DFT results

Within MS0, AgCuHgSnSe4 (Aem2) (remark: doubtful: it includes the strain energy of another functional's geometry) is found to have an E_form of -0.18 eV per atom. Pd3Fe7 (C2/m) (spins ferromagnetic) was studied in DFT-HSE06 (remark: doubtful: it includes the strain energy of another functional's geometry), where its E_form equals -0.20 eV per atom. Within SCAN, CaCuAs (P63/mmc) (remark: doubtful: it includes the strain energy of another functional's geometry) is found to have an E_form of -0.91 eV per atom. Nb2MoSe4Te2 (P3m1) was studied in rev-vdW-DF2, where its E_form equals -0.66 eV per atom. MgCdHg2S4 (P4mm) was studied in PET-MAD-S 1.6 (machine-learned potential), where its E_form equals -0.63 eV per atom. Within PET-MAD-S 1.6 (machine-learned potential), Ag2AuGaF6 (C2/m) is found to have an E_form of -1.81 eV per atom. Within DFT-PBEsol, CaLaGaGe (Amm2) is found to have an E_form of -0.71 eV per atom. Within DFT (LDA), Ag3NbSeTe3 (Ima2) (remark: doubtful: it includes the strain energy of another functional's geometry) is found to have an E_form of -0.09 eV per atom. Mo3TaSe4Te4 (Pm) was studied in DFT-HSE06 (remark: doubtful: it includes the strain energy of another functional's geometry), where its E_form equals -0.56 eV per atom. Tl4C2SeS5 (C2) was studied in DFT-r2SCAN, where its E_form equals -0.15 eV per atom. Within rev-vdW-DF2, Ge3S2Te4 (P3m1) is found to have an E_form of -0.02 eV per atom. CsSb (P2_1/c) was studied in DFT-r2SCAN, where its E_form equals -0.61 eV per atom. Within rev-vdW-DF2, In3Se4 (R-3m) is found to have an E_form of -0.50 eV per atom. Within DFT-PBEsol, Co2NiAl3 (P4/mmm) is found to have an E_form of -0.64 eV per atom. Within DFT-r2SCAN, Nb2Mo2Cr6CoNi (P2/m) is found to have an E_form of 0.16 eV per atom. CsCuF6 (R-3) was studied in MS1, where its E_form equals -1.47 eV per atom.